K3TaNbSbO9 (space group Amm2) / DFT (PBEsol) (remark: doubtful: the cell and its end members may not have kept one structure) / E_mix (ref. K3TaNb2O9 and K3TaSb2O9, both Cmmm): -12.41 meV per atom